An interstitial nitrogen atom in α-Al2O3 (charge 0, spin 1/2, about C1 symmetry, nucleus: O with 4 Al at 1.81 to 2.04 Å, 3.3 Å from the atom with the most spin) was studied in DD-PBE0 on HSE06 geometries, where its ¹⁷O hyperfine coupling (A_xx + A_yy + A_zz)/3 equals -12.9 MHz, its ¹⁷O anisotropic HFCC A_aniso (A∥ = A_iso + 2A_aniso) equals -4.57 MHz, its e²qQ/h for ¹⁷O equals 3.47 MHz and its spin density integrated over the atom's Voronoi cell equals 0.024 electrons. A nickel substitutional on hafnium in monoclinic HfO2 (charge -1, spin 1/2, about C1 symmetry, nucleus: O with 1 Ni at 1.86 Å and 2 Hf at 2.05 to 2.06 Å, 1.86 Å from the atom with the most spin) was studied in r²SCAN on HSE06 geometries (remark: the ground state is unsure; in a test radical the isotropic part was over 25% off the all-electron value), where its ¹⁷O hyperfine coupling (A_xx + A_yy + A_zz)/3 equals -9.66 MHz and its ¹⁷O anisotropic HFCC A_aniso (A∥ = A_iso + 2A_aniso) equals 3.30 MHz. Within r²SCAN on HSE06 geometries, an oxygen–zirconium divacancy in baddeleyite (ZrO2) (charge -1, spin 1/2, on the O site with 3 Zr at a mean 2.09 Å, about C1 symmetry, nucleus: O with 3 Zr at 2.06 to 2.17 Å, 2.6 Å from the atom with the most spin) (remark: this charge is never the stable one; in a test radical the isotropic part was over 25% off the all-electron value) is found to have a ¹⁷O hyperfine coupling (A_xx + A_yy + A_zz)/3 of -13.7 MHz and a ¹⁷O anisotropic HFCC A_aniso (A∥ = A_iso + 2A_aniso) of -9.18 MHz. The silicon self-interstitial in quartz (SiO2) (space group P3_221, No. 154) (charge +3, spin 1/2, about C1 symmetry, nucleus: O with 3 Si at 1.72 to 1.78 Å, 1.78 Å from the atom with the most spin) was studied in PBEsol on HSE06 geometries (remark: this charge is never the stable one), where its ¹⁷O hyperfine coupling (A_xx + A_yy + A_zz)/3 equals -59.8 MHz, its ¹⁷O anisotropic HFCC A_aniso (A∥ = A_iso + 2A_aniso) equals -7.89 MHz, its e²qQ/h for ¹⁷O equals 5.71 MHz and its spin density integrated over the atom's Voronoi cell equals 0.055 electrons. Within PBEsol on HSE06 geometries, Mg on In's site in bixbyite In2O3 (space group Ia-3) (charge 0, spin 1/2, on the In site with 6 O at a mean 2.19 Å, about C2 symmetry, nucleus: O with 1 Mg at 2.09 Å and 3 In at 2.22 to 2.49 Å, with the most spin, mean of 2 alike) (remark: a lower, rearranged state exists) is found to have a ¹⁷O hyperfine coupling (A_xx + A_yy + A_zz)/3 of -32.9 MHz, a ¹⁷O anisotropic HFCC A_aniso (A∥ = A_iso + 2A_aniso) of -61.3 MHz, an e²qQ/h for ¹⁷O of -5.96 MHz and a spin density integrated over the atom's Voronoi cell of 0.407 electrons. An oxygen–zinc divacancy in wurtzite ZnO (charge +1, spin 1/2, about C1 symmetry, nucleus: O with 3 Zn at 1.88 to 1.90 Å, 3.48 Å from the atom with the most spin) was studied in r²SCAN on HSE06 geometries (remark: in a test radical the isotropic part was over 25% off the all-electron value), where its ¹⁷O hyperfine coupling (A_xx + A_yy + A_zz)/3 equals -6.07 MHz and its ¹⁷O anisotropic HFCC A_aniso (A∥ = A_iso + 2A_aniso) equals -7.10 MHz. Within HSE06 hybrid DFT, a nitrogen substitutional on oxygen adjacent to an interstitial hydrogen atom in anatase TiO2 (space group I4_1/amd, No. 141) (charge +1, spin 1/2, about Cs symmetry, nucleus: O with 3 Ti at 1.93 to 1.98 Å, 3.09 Å from the atom with the most spin) (remark: this charge is never the stable one) is found to have a ¹⁷O hyperfine coupling (A_xx + A_yy + A_zz)/3 of -1.67 MHz, a ¹⁷O anisotropic HFCC A_aniso (A∥ = A_iso + 2A_aniso) of -1.41 MHz, an e²qQ/h for ¹⁷O of 1.14 MHz, a η_Q of 0.88, a spin density integrated over the atom's Voronoi cell of 0.007 electrons and a site-projected net spin of p character (PAW sphere) of 0.006 electrons. Within PBEsol on HSE06 geometries, La on Hf's site in HfZrO4 (space group Pc) (polar orthorhombic phase, Hf and Zr in alternate (001) planes, charge +2, spin 3/2, about C1 symmetry, nucleus: O with 1 O at 2.08 Å, 1 Hf at 2.11 Å, 1 Zr at 2.11 Å and 1 La at 2.32 Å, 5.2 Å from the atom with the most spin) (remark: a lower, rearranged state exists; the defect's images may have set the spin's place) is found to have a ¹⁷O hyperfine coupling (A_xx + A_yy + A_zz)/3 of -12.6 MHz, a ¹⁷O anisotropic HFCC A_aniso (A∥ = A_iso + 2A_aniso) of -23.1 MHz, an e²qQ/h for ¹⁷O of -6.69 MHz and a spin density integrated over the atom's Voronoi cell of 0.441 electrons.